Sc on Hf's site next to Si on Hf's site in HfO2 (space group Pca21) (charge 0, spin 1/2, about C1 symmetry, nucleus: O with 1 Si at 1.77 Å, 1 Sc at 2.57 Å and 1 Hf at 2.65 Å, with the most spin) was studied in PBEsol on HSE06 geometries (remark: a lower, rearranged state exists; the electron may be partly the host's own), where its isotropic ¹⁷O hyperfine coupling a equals -29.0 MHz, its axial ¹⁷O hyperfine coupling b (A∥ = a + 2b) equals -96.7 MHz, its quadrupole coupling eQVzz/h of ¹⁷O equals -8.88 MHz and its net spin on the atom (in its Voronoi cell) equals 0.634 electrons.
Within DD-PBE0 on HSE06 geometries, Ca on Al's site next to La on Al's site in alpha-Al2O3 (space group R-3c) (charge 0, spin 1/2, about C1 symmetry, nucleus: O with 4 Al at 1.84 to 1.98 Å, 2.74 Å from the atom with the most spin) is found to have an isotropic ¹⁷O hyperfine coupling a of -3.83 MHz, an axial ¹⁷O hyperfine coupling b (A∥ = a + 2b) of -3.47 MHz, a quadrupole coupling eQVzz/h of ¹⁷O of 2.30 MHz and a net spin on the atom (in its Voronoi cell) of 0.018 electrons.
A nearest-neighbor Cl_{O}–F_{i} pair in monoclinic ZrO2 (space group P21/c, #14) (charge +1, spin 1/2, on the O site with 3 Zr at a mean 2.09 Å, about C1 symmetry, nucleus: O with 3 Zr at 2.05 to 2.16 Å, 4.6 Å from the atom with the most spin) was studied in hybrid DFT (HSE06) (remark: this charge is never the stable one), where its isotropic ¹⁷O hyperfine coupling a equals -6.64 MHz, its axial ¹⁷O hyperfine coupling b (A∥ = a + 2b) equals -6.20 MHz, its quadrupole coupling eQVzz/h of ¹⁷O equals -1.00 MHz, its field-gradient asymmetry η equals 0.63, its net spin on the atom (in its Voronoi cell) equals 0.037 electrons and its net s spin on the atom (in its PAW sphere) equals 0.001 electrons.
Within DD-PBE0 on HSE06 geometries, a nearest-neighbor La_{Zr}–W_{Hf} pair in ordered Hf0.5Zr0.5O2 (space group Pc, #7) (polar orthorhombic phase, Hf and Zr in alternate (001) planes, charge 0, spin 1/2, about C1 symmetry, nucleus: O with 1 W at 2.09 Å, 2 Zr at 2.15 to 2.37 Å and 1 Hf at 2.22 Å, 2.09 Å from the atom with the most spin) is found to have an isotropic ¹⁷O hyperfine coupling a of 0.07 MHz, an axial ¹⁷O hyperfine coupling b (A∥ = a + 2b) of -4.81 MHz, a quadrupole coupling eQVzz/h of ¹⁷O of -2.17 MHz and a net spin on the atom (in its Voronoi cell) of 0.040 electrons.